First-principles data

* TiAl3 (I4/mmm), F migration by the interstitial mechanism, at the highest saddle for diffusion within the (001) plane, F next to 3 Al and 1 Ti: DFT (r2SCAN) energy ħω of the lower of the two F modes transverse to the diffusion path (frozen lattice) 36 meV, higher vibrational energy ħω of F perpendicular to the migration path (host atoms fixed) 53 meV
* ZrN (Fm-3m), F_i migration, rate-limiting transition state for 3D diffusion, F with 2 Zr and 2 N neighbors: DFT (r2SCAN) energy ħω of the lower of the two F modes transverse to the diffusion path (frozen lattice) 62 meV, higher vibrational energy ħω of F perpendicular to the migration path (host atoms fixed) 83 meV
* W (Im-3m), F migration by the interstitial mechanism, at the highest saddle for diffusion in three dimensions, F next to 5 W: DFT (r2SCAN) energy ħω of the lower of the two F modes transverse to the diffusion path (frozen lattice) 59 meV, higher vibrational energy ħω of F perpendicular to the migration path (host atoms fixed) 87 meV
* Cu (Fm-3m), F_i migration, at the highest-energy saddle point for 3D diffusion, F coordinated by 4 Cu: DFT (r2SCAN) energy ħω of the lower of the two F modes transverse to the diffusion path (frozen lattice) 52 meV, higher vibrational energy ħω of F perpendicular to the migration path (host atoms fixed) 52 meV
* Ag (Fm-3m), interstitial fluorine (F_i), F at its preferred site, with 6 Ag in its coordination shell: DFT (r2SCAN) smallest ħω of the three localized F modes in a rigid host lattice 33 meV, intermediate ħω of the three localized F modes in a rigid host lattice 33 meV, ħω_max of the three F modes (fixed host) 33 meV
* Ni2Si (Pnma), F migration by the interstitial mechanism, at the highest saddle for diffusion along [010], F next to 1 Si and 2 Ni: DFT (r2SCAN) energy ħω of the lower of the two F modes transverse to the diffusion path (frozen lattice) 37 meV, higher vibrational energy ħω of F perpendicular to the migration path (host atoms fixed) 67 meV